DFT results

Ca4AsS2Cl (I4/mmm, tetragonal) was studied in DFT (r2SCAN), where its formation energy equals -2.19 eV per atom. Within hybrid DFT (HSE06), CuErS2 (Pnma, orthorhombic) (remark: 4f levels left out) is found to have a calculated band gap of 2.66 eV. Within DFT (r2SCAN), CuRuZrSc (F-43m, cubic) is found to have a reflectance (450 nm) of 44 %, a reflectance (550 nm) of 47 %, a reflectance (633 nm) of 53 % and a reflectance (650 nm) of 53 %. Within DFT (r2SCAN), K2RbOF (P21/m, monoclinic) is found to have an electron density of states mass of 0.56 m_e, an effective density of conduction states at 300 K of 1.1e+19 per cm³, a distance to the next conduction band of 2.39 eV, a hole mass of 8.0 m_e, a hole density of states mass of 10 m_e and an effective density of valence states at 300 K of 8e+20 per cm³.